First-principles data

ωB97M-V//ωB97X-D3(BJ) gives the electron-induced loss of a singly charged oxygen cation from gas-phase OCH3 leaving neutral CH3 and 2 free electrons (parent molecule: methoxy radical) (remark: not checked against measurements; unsure, as CCSD(T) disagrees) a 0 K thermochemical limit for the reaction of 17.72 eV.

B2GP-PLYP-D3(BJ)//ωB97X-D3(BJ) gives dissociative electron attachment to gas-phase PH2(CF3) producing PH2⁻ and CF3 (remark: not checked against measurements) a 0 K thermochemical limit for the reaction of 1.86 eV.

r2SCAN-D4//ωB97X-D3(BJ) predicts that the dissociation of an isolated MoO2Cl(NH2) molecule into MoOCl(NH2) and O⁻ upon capture of a free electron (remark: not checked against measurements; a ground state's spin is unsure) has a 0 K thermochemical limit for the reaction of 5.28 eV.

B2GP-PLYP-D3(BJ)//ωB97X-D3(BJ) predicts that the gas-phase dissociative ionization e⁻ + ZnBrI → ZnI + Br⁺ + 2 e⁻ (remark: not checked against measurements) has a 0 K thermochemical limit for the reaction of 15.41 eV.

PBE0-D3(BJ)//ωB97X-D3(BJ) predicts that electron-impact ion-pair formation from gas-phase Cu(C2H4) giving C2H4⁺ + Cu⁻ (remark: not checked against measurements) has a 0 K thermochemical limit for the reaction of 9.36 eV.

B2GP-PLYP-D3(BJ)//ωB97X-D3(BJ) gives the gas-phase dissociative electron attachment e⁻ + Si(vinyl)4 → Si(vinyl)3⁻ + C2H3 (remark: not checked against measurements) a 0 K thermochemical limit for the reaction of 2.84 eV.

r2SCAN-D4//ωB97X-D3(BJ) predicts that the gas-phase dissociative ionization e⁻ + RuMeCl3 → RuCl3⁺ + CH3 + 2 e⁻ (remark: not checked against measurements; a ground state's spin is unsure) has a 0 K thermochemical limit for the reaction of 11.18 eV.

PBE0-D3(BJ)//ωB97X-D3(BJ) predicts that the gas-phase ion-pair formation e⁻ + SiFI2 → SiI2⁺ + F⁻ + e⁻ (remark: not checked against measurements) has a 0 K thermochemical limit for the reaction of 10.03 eV.